Calculated properties

Task: estimate the vdW-DF2 result for the (101) surface of Sc5Ru4In (P4/mmm) (6.3 Å film) (remark: doubtful).
Answer: density of states within about 0.2 eV of the Fermi level 0.758 states/eV per atom

Task: estimate the PBEsol result for the (010) ZrPd2Si2 surface (No. 36) (d_slab = 16.8 Å).
Answer: density of states within about 0.2 eV of the Fermi level 0.490 states/eV per atom

Task: estimate the HSE06 result for TiTaNiAu (P4mm).
Answer: density of states within about 0.2 eV of the Fermi level 0.376 states/eV per atom and mean Fermi velocity 5.699 10⁵ m/s

Q: What does HSE06 give for the (100) LaRu2GeP surface (No. 107) (d_slab = 8.3 Å)?
A: The density of states within about 0.2 eV of the Fermi level is 0.312 states/eV per atom.

Q: What does r2SCAN+D3(BJ)-ATM give for the (11-20) MgSc2N surface (No. 194) (d_slab = 4.8 Å)?
A: The density of states within about 0.2 eV of the Fermi level is 1.108 states/eV per atom.

Task: estimate the r²SCAN result for the (11-20) surface of YPd2Sb (P63/mmc) (11.3 Å film).
Answer: density of states within about 0.2 eV of the Fermi level 0.546 states/eV per atom

Q: What does PBEsol give for the (001) LiUN2 surface (No. 141) (d_slab = 13.8 Å)?
A: The density of states within about 0.2 eV of the Fermi level is 0.950 states/eV per atom, the spin polarisation near the Fermi level is 96.85 % and the largest spin moment on one atom is 0.942 μB.

Q: What does r²SCAN give for the (110) Ti4TaAl5 surface (No. 123) (d_slab = 4.0 Å)?
A: The density of states within about 0.2 eV of the Fermi level is 1.597 states/eV per atom.

Q: What does r²SCAN give for the (11-20) Fe3Co5 surface (No. 156) (d_slab = 6.1 Å) (remark: doubtful: the cells may differ in a second way, such as a distortion that only some of them made, so their differences needn't come from the stated change)?
A: The density of states within about 0.2 eV of the Fermi level is 0.699 states/eV per atom, the spin polarisation near the Fermi level is -64.90 % and the largest spin moment on one atom is 3.238 μB.

Task: estimate the PBEsol result for the (11-20) surface of Zr4AuGaN2 (P-6m2) (4.9 Å film).
Answer: density of states within about 0.2 eV of the Fermi level 0.673 states/eV per atom

Task: estimate the PBEsol result for the (100) SmNi4Sn2 surface (No. 140) (d_slab = 7.6 Å).
Answer: density of states within about 0.2 eV of the Fermi level 2.201 states/eV per atom, spin polarisation near the Fermi level 61.77 % and largest spin moment on one atom 5.636 μB

Q: What does r2SCAN+rVV10 give for a two-dimensional (2D) nanosheet of NiCuS4 (No. 15) (1 ML) (remark: doubtful: the average over energy may be far from the value at the Fermi level itself, and can even change the other way)?
A: The density of states within about 0.2 eV of the Fermi level is 0.511 states/eV per atom.

Q: What does PBEsol give for the (001) CaCo4Sn6 surface (No. 121) (d_slab = 4.6 Å) (remark: doubtful)?
A: The density of states within about 0.2 eV of the Fermi level is 1.476 states/eV per atom.

Task: estimate the PBEsol result for the (010) surface of Ti6WAl5 (Cmmm) (12.3 Å film).
Answer: density of states within about 0.2 eV of the Fermi level 1.058 states/eV per atom

Task: estimate the r2SCAN+SOC result for the (10-10) MgHfSn2 surface (No. 166) (d_slab = 5.7 Å) (remark: doubtful).
Answer: density of states within about 0.2 eV of the Fermi level 0.509 states/eV per atom

Task: estimate the LDA (VWN) result for the (10-10) VMoP2 surface (No. 164) (d_slab = 10.9 Å).
Answer: density of states within about 0.2 eV of the Fermi level 0.668 states/eV per atom

Task: estimate the r²SCAN result for DyPtSb (F-43m).
Answer: density of states within about 0.2 eV of the Fermi level 2.592 states/eV per atom, mean Fermi velocity 0.459 10⁵ m/s, spin polarisation near the Fermi level -95.88 % and largest spin moment on one atom 4.776 μB

Task: estimate the r2SCAN+SOC result for Hf2Pt3Pd (No. 99).
Answer: density of states within about 0.2 eV of the Fermi level 0.569 states/eV per atom

Task: estimate the LDA result for a two-dimensional (2D) nanosheet of Hf2SiAsTe2 (No. 115) (2 layers thick).
Answer: density of states within about 0.2 eV of the Fermi level 0.231 states/eV per atom

Q: What does r²SCAN give for a two-dimensional (2D) nanosheet of ZrSnS2Te2 (No. 6) (1 ML)?
A: The density of states within about 0.2 eV of the Fermi level is 0.254 states/eV per atom.

Q: What does HSE06 give for a (100)-oriented slab of ScAuAg (roughly 9 Å in thickness, outermost Ag sites occupied by Cu)?
A: The density of states within about 0.2 eV of the Fermi level is 0.407 states/eV per atom.

Q: What does r²SCAN give for the (100) Au2CuIn surface (No. 139) (d_slab = 8.3 Å)?
A: The density of states within about 0.2 eV of the Fermi level is 0.309 states/eV per atom.

Task: estimate the HSE06 result for the (101) surface of MoSi2-type Ti2Pd (I4/mmm) (5.9 Å film).
Answer: density of states within about 0.2 eV of the Fermi level 0.828 states/eV per atom

Q: What does PBEsol give for the (100) surface of TaMo10 (C2/m) (5.6 Å film)?
A: The density of states within about 0.2 eV of the Fermi level is 1.065 states/eV per atom.

Q: What does HSE06 give for the (001) FeAs4 surface (No. 12) (d_slab = 13.9 Å)?
A: The density of states within about 0.2 eV of the Fermi level is 0.198 states/eV per atom.

Task: estimate the AM05 result for Pt3Au (No. 47).
Answer: density of states within about 0.2 eV of the Fermi level 1.456 states/eV per atom and mean Fermi velocity 2.962 10⁵ m/s

Task: estimate the PBEsol result for a (0001)-oriented slab of CoCu4 (approx. thickness: 10 Å, orientation: {111} (parent cubic basis), substitution: Ru for outermost Cu).
Answer: density of states within about 0.2 eV of the Fermi level 1.214 states/eV per atom, spin polarisation near the Fermi level -12.36 % and largest spin moment on one atom 1.645 μB

Task: estimate the HSE06 result for a (110) film of Sr4Ca3 (about 10 Å thick ({110} on the underlying cubic axes), with Sc for the outermost Ca).
Answer: density of states within about 0.2 eV of the Fermi level 1.528 states/eV per atom

Q: What does HISS give for the (110) SnPtGe surface (No. 216) (d_slab = 8.8 Å)?
A: The density of states within about 0.2 eV of the Fermi level is 0.254 states/eV per atom.

Q: What does LDA give for the (110) VWFe2 surface (No. 123) (d_slab = 3.9 Å)?
A: The density of states within about 0.2 eV of the Fermi level is 1.117 states/eV per atom, the spin polarisation near the Fermi level is -16.86 % and the largest spin moment on one atom is 0.718 μB.

Q: What does HSE06 give for Zr2AlC (No. 166)?
A: The density of states within about 0.2 eV of the Fermi level is 0.240 states/eV per atom and the mean Fermi velocity is 6.559 10⁵ m/s.

Task: estimate the PBEsol result for RbMnSe2 (No. 119).
Answer: density of states within about 0.2 eV of the Fermi level 0.451 states/eV per atom, mean Fermi velocity 3.197 10⁵ m/s, spin polarisation near the Fermi level 99.98 % and largest spin moment on one atom 3.651 μB